{"formula": "otherwise H-terminated Si(001)-(2×1)", "case": "reaction SiH2Cl2(g) → SiH2Cl* + Cl* (dissociative adsorption; SiH2Cl goes to the Sn atom and Cl to the Si atom) at the two atoms of one dimer (bare Si and bare Sn), lateral cell area of 2.36 nm²", "xc": "transition-state theory on HSE06-D3(BJ)//r2SCAN+rVV10 with a ωB97M-V cluster correction", "remark": "r2SCAN+rVV10 missed its lab check on barriers; a barrierless path may exist", "log10(k/s⁻¹) from the adsorbed state at 800 °C": 9.6, "log10(k/s⁻¹) from the adsorbed state at 1000 °C": 10.0}
{"formula": "clean AlN(10-10) slab", "case": "etch step *NH2 + *NH → *N + NH3(g) (NH3 forming from NH2 and a neighbouring NH; once the site has reacted with 3 HCl), A = 0.93 nm² per surface cell", "xc": "transition-state theory on rev-vdW-DF2//r2SCAN+rVV10", "remark": "not checked against measurements; the initial surface may have a lower form; the products lie above the transition state", "lg(k/s⁻¹) for passage over the barrier at 25 °C": -34.2, "lg(k/s⁻¹) for passage over the barrier at 250 °C": -13.6, "lg(k/s⁻¹) for passage over the barrier at 600 °C": -2.6}
{"formula": "α-cristobalite SiO2(101) surface with a single-silanol density of 4.9 nm⁻²", "case": "reaction O-H* + AlMe2(OiPr) → O-AlMe(OiPr)* + CH4 (first ligand exchange), lateral cell area of 1.63 nm²", "xc": "transition-state theory on RPBE//r2SCAN+rVV10", "remark": "r2SCAN+rVV10 missed its lab check on barriers", "log10(k/s⁻¹) from the adsorbed state at 100 °C": 6.9, "log10(k/s⁻¹) from the adsorbed state at 200 °C": 8.3, "log10(k/s⁻¹) from the adsorbed state at 300 °C": 9.3, "log10(k/s⁻¹) from the adsorbed state at 400 °C": 9.9}
{"formula": "clean Si(001)-2×1, strained by +1.5% in its plane", "case": "reaction C (second layer) + Si (top layer) → C (top layer) + Si (second layer) (direct exchange between the top two layers; the two bonded atoms swap places directly, with no adatom or vacancy to help), 2.44 nm² cell", "xc": "transition-state theory on r2SCAN+rVV10", "remark": "not checked against measurements", "log k (base 10, s⁻¹) relative to an intermediate as the starting state, T = 400 °C": 1.9, "log k (base 10, s⁻¹) relative to an intermediate as the starting state, T = 600 °C": 4.5, "log k (base 10, s⁻¹) relative to an intermediate as the starting state, T = 800 °C": 6.1, "log k (base 10, s⁻¹) relative to an intermediate as the starting state, T = 1000 °C": 7.3}